| Crystal | Functional | Remark | Valence-band edge of the film above that of the substrate [eV] | Conduction-band edge of the film above that of the substrate [eV] |
|---|---|---|---|---|
| tetragonal CdSnP₂(101)/rhombohedral GeTe(112̄0) interface | r2SCAN+rVV10 with HSE06 band edges | - | -0.592 | -0.0984 |
| orthorhombic YAlO₃(110)/rhombohedral Ga₂O₃(101̄1) interface, lattice match 3 | r2SCAN+rVV10 with HSE06 band edges | - | 0.531 | 3.25 |
| F-43m GaP(110) on R-3 ZnSnF6(01-12) | r2SCAN+rVV10 with HSE06 band edges | - | 4.69 | 0.579 |
| monoclinic Y₂SiO₅(101̄)/monoclinic HfO₂(111̄) interface | r2SCAN+rVV10 with HSE06 band edges | - | -1.01 | -0.115 |
| cubic CdS(110)/rhombohedral RbDyO₂(0001) interface | r2SCAN+rVV10 with HSE06 band edges | 4f levels left out | -1.68 | -4.60 |
| tetragonal MgF₂(110)/cubic HfO₂(110) interface, lattice match 3 | r2SCAN+rVV10 with HSE06 band edges | - | -2.27 | 1.93 |
| orthorhombic Sr₂Nb₂O₇(010)/tetragonal Bi₂O₂Se(103) interface | r2SCAN+rVV10 with HSE06 band edges | - | -2.22 | 0.884 |
| P42/mnm MgF2(110) on Fm-3m CaS(100), fit 2 | r2SCAN+rVV10 with HSE06 band edges | - | -5.08 | 1.16 |
| cubic NaBr(100)/chalcopyrite CuAlTe₂(110) interface, lattice match 2 | r2SCAN+rVV10 with HSE06 band edges | - | -3.24 | -0.0155 |
| P63mc ZnO(11-20) on R-3c NaNO3(10-11) | r2SCAN+rVV10 with HSE06 band edges | - | 1.95 | -0.657 |
| trigonal MgBr₂(0001)/hexagonal WS₂(0001) interface, lattice match 2 | r2SCAN+rVV10 with HSE06 band edges | - | -2.40 | 1.55 |
| Cmc21 BaMgF4(010) on Fm-3m PbTe(110) | r2SCAN+rVV10 with HSE06 band edges | - | -5.16 | 3.92 |
| Fm-3m LiF(100) on Fm-3m SnF3(100), fit 2 | r2SCAN+rVV10 with HSE06 band edges | - | -2.08 | 5.80 |
| cubic SrS(100)/cubic CaSe(100) interface | r2SCAN+rVV10 with HSE06 band edges | - | -0.745 | -0.175 |
| Fm-3m SrF2(111) on R3m InSe(0001) | r2SCAN+rVV10 with HSE06 band edges | - | -3.88 | 4.06 |
| Pnma CaTiO3(010) on Fm-3m MgS(100) | r2SCAN+rVV10 with HSE06 band edges | - | -1.80 | -1.71 |
| rock-salt KI(100)/orthorhombic Sr₂Si(100) interface | r2SCAN+rVV10 with HSE06 band edges | - | -3.23 | 0.685 |
| hexagonal CuAlO₂(101̄0)/cubic KMnF₃(100) interface | r2SCAN+rVV10 with HSE06 band edges | - | 1.88 | 0.308 |
| Ia-3 La2O3(110) on Fm-3m PbS(110) | r2SCAN+rVV10 with HSE06 band edges | - | -2.25 | 2.22 |
| cubic NaF(100)/cubic BaF₂(111) interface | r2SCAN+rVV10 with HSE06 band edges | - | 0.0351 | 0.0360 |
| P63/mmc BN(0001) on I41/a SrAu2O4(110) | r2SCAN+rVV10 with HSE06 band edges | - | -0.288 | 2.10 |
| Fm-3m RbCl(100) on C2/c Y2SiO5(10-1) | r2SCAN+rVV10 with HSE06 band edges | - | -0.930 | -1.20 |
| rhombohedral AlF₃(0001)/rhombohedral ZnPtF₆(011̄2) interface | r2SCAN+rVV10 with HSE06 band edges | - | -2.35 | 4.13 |
| cubic TbNiSb(100)/tetragonal Ba₂ZrO₄(001) interface | r2SCAN+rVV10 with HSE06 band edges | 4f levels left out | 3.58 | -0.580 |